Computed values

Within ωB97M-V/SMD//B3LYP-D4, the fifth transition state in the aqueous oxidation of the Ge-Si bond of Ge(OH)F2-SiH3 (a cluster model of SiGe) by H2O2 (3 further explicit waters, etchant at 1 mol/L, multistep oxidation; at this point: Ge-O forms, O-O breaks and 3 H transfers) (remark: probably too high, as this functional overestimates saddles with a long O-O bond) is found to have an IAO charge on the central Ge atom of 1.16 e, an intrinsic atomic orbital (IAO) charge of the departing silicon of 1.03 e and a bond order (Wiberg) of the nascent Ge–O bond of 0.47.

the third transition state in the aqueous cleavage of the Ge-O bond of Ge(OH)-OGeOH (a cluster model of GeO) by HF2⁻ (3 further explicit waters, etchant at 1 mol/L, associative path; at this point: 2 Ge-O bonds form and Ge-O breaks) was studied in ωB97M-V/SMD//B3LYP-D4, where its IAO charge on the central Ge atom equals 1.04 e and its intrinsic atomic orbital (IAO) charge of the departing oxygen equals -0.85 e.

Within ωB97M-V/SMD//B3LYP-D4, the intermediate in the aqueous cleavage of the Ge-Ge bond of Ge(GeH3)2(OH)-GeH3 (a cluster model of germanium) by OH⁻ with N(CH3)4⁺ (3 further explicit waters, etchant at 1 mol/L, its parts already together, direct path with no adduct; at this point: with the bond broken and a new group on the center) is found to have an IAO charge on the central Ge atom of 0.88 e and an intrinsic atomic orbital (IAO) charge of the departing germanium of -0.40 e.

the intermediate in the aqueous cleavage of the Ge-Ge bond of GeH2(GeH3)-GeH3 (a cluster model of germanium) by OH⁻ (6 further explicit waters, etchant at 1 mol/L, direct path with no adduct; at this point: with the bond broken and a new group on the center) was studied in ωB97M-V/SMD//B3LYP-D4, where its IAO charge on the central Ge atom equals 0.68 e, its intrinsic atomic orbital (IAO) charge of the departing germanium equals -0.39 e and its Wiberg bond index of the newly formed Ge–O bond equals 0.71.

the second intermediate in the aqueous cleavage of the Ge-Ge bond of Ge(GeH3)(OH)2-GeH3 (a cluster model of germanium) by HF (6 further explicit waters, etchant at 1 mol/L, associative path; at this point: with the bond broken and a new group on the center) was studied in ωB97M-V/SMD//B3LYP-D4, where its IAO charge on the central Ge atom equals 1.38 e, its intrinsic atomic orbital (IAO) charge of the departing germanium equals -0.37 e and its Wiberg bond index of the newly formed Ge–F bond equals 0.60.

Within ωB97M-V/SMD//B3LYP-D4, the third transition state in the aqueous oxidation of the Ge-Ge bond of Ge(OH)F2-GeH3 (a cluster model of germanium) by peracetic acid (3 further explicit waters, etchant at 1 mol/L, multistep oxidation; at this point: Ge-O forms, O-O breaks and 2 H transfers) is found to have an IAO charge on the central Ge atom of 1.03 e, an intrinsic atomic orbital (IAO) charge of the departing germanium of 0.82 e and a bond order (Wiberg) of the nascent Ge–O bond of 0.28.